Zn2Cu2Mg3P4 (P-3m1); r2SCAN-L; DOS near EF (about ±0.4 eV) 0.055 states/eV per atom
SnGe3Se3Te (Cm), (010) surface, 6.1 Å film; hybrid DFT (HSE06); calculated band gap 1.29 eV
MnCoFe6Pt2Ni6 (Cm); DFT (r2SCAN); DOS near EF (about ±0.4 eV) 0.786 states/eV per atom; spin polarisation in the vicinity of the Fermi level -63.50 %; largest local magnetic moment (spin contribution) 3.702 Bohr magnetons; MnFe3PtNi3–CoFe3PtNi3 mixing energy (Cm endmembers as reference) -3.632 meV/atom
PtZr2Ge2 (C2/m), (100) slab, slab thickness = 8.9 Å; DFT (r2SCAN); work function Φ 4.07 eV
Pb2CaTe3 (P-3m1); HISS; calculated minimum direct band gap 1.783 eV
CrNa2F4 (P21/c), (010) slab, slab thickness = 4.7 Å; hybrid DFT (HSE06); electron affinity (EA) 1.18 eV
SrYAuSe3 (Cmcm); r2SCAN+D3(BJ); formation energy from the elements -1.71 eV per atom
Ti2GeO6 (C2/c), (001) slab, slab thickness = 10.1 Å; SG4; electron affinity (EA) 4.43 eV
Ga4CuNi3Ca2 (P-4m2), Ni_Ga^0 (site 3 of 3), 30 atoms per supercell; hybrid DFT (HSE06); DOS near EF (about ±0.4 eV) 0.383 states/eV per atom
Ca5SrO6 (C2/m); MACE-MPA-0 (machine-learned potential); K0 104 GPa
La6CN2 (P-1), (110) slab, slab thickness = 12.4 Å; hybrid DFT (HSE06) (remark: doubtful: the cells may differ in a second way, such as a distortion that only some of them made, so their differences needn't come from the stated change); work function Φ 2.52 eV
Ba2PN3 (P-1), (001) surface, 12.5 Å film; DFT (r2SCAN); calculated band gap 2.15 eV
Co6BSi2 (P-62m), neutral Co-on-Si antisite, 27-atom cell; DFT (PBEsol); DOS near EF (about ±0.4 eV) 1.100 states/eV per atom; spin polarisation in the vicinity of the Fermi level -40.06 %; total magnetic moment per cell 16.15 Bohr magnetons; largest local magnetic moment (spin contribution) 1.370 Bohr magnetons
Ru2WTa3 (P4/mmm), (101) slab, slab thickness = 6.0 Å; r2SCAN+SOC; DOS near EF (about ±0.2 eV) 0.991 states/eV per atom
Po6Bi2As4Se3 (C2/m); r2SCAN+D3(BJ); Po2As2Se–Po2Bi2Se mixing energy (R-3m endmembers as reference) 18.40 meV/atom
PdPt (P-6m2), (11-20) slab, slab thickness = 9.5 Å; hybrid DFT (HSE06) (remark: doubtful); DOS near EF (about ±0.2 eV) 1.207 states/eV per atom
LiCl (P63/mmc), neutral H interstitial, 48-atom cell; DFT (r2SCAN); total magnetic moment per cell 1 Bohr magnetons; largest local magnetic moment (spin contribution) 0.590 Bohr magnetons
Heusler InAu2Th, (110) slab, slab thickness = 5.0 Å; hybrid DFT (HSE06) (remark: doubtful); DOS near EF (about ±0.2 eV) 0.507 states/eV per atom
CsMgKTe2 (C2/m); DFT (r2SCAN); calculated density 3.445 g/cm^3; mean distance to the closest neighbouring atom 3.138 Å; length of lattice vector a 20.19 Å; lattice constant b 4.851 Å; unit cell dimension c 9.777 Å; angle between the a and c axes of the conventional cell 114.6 degrees
InTi2N (P63/mmc), (10-10) slab, slab thickness = 5.3 Å; DFT (PBEsol); DOS near EF (about ±0.2 eV) 0.889 states/eV per atom
NiPdHf (I4mm), (110) slab, slab thickness = 9.3 Å; hybrid DFT (HSE06); calculated band gap 0.00 eV
WTaGe2Si2 (P4/mmm), (110) slab, slab thickness = 4.6 Å; HSE12s+SOC; DOS near EF (about ±0.2 eV) 0.428 states/eV per atom
Ni3Co4Ir (P3m1), (11-20) slab, slab thickness = 3.8 Å; DFT (PBEsol); DOS near EF (about ±0.2 eV) 1.508 states/eV per atom; spin polarisation in the vicinity of the Fermi level -58.19 %; largest local magnetic moment (spin contribution) 1.973 Bohr magnetons
ThNa2K2O4 (C2/m), (001) slab, slab thickness = 14.2 Å; hybrid DFT (HSE06); ionization energy 3.41 eV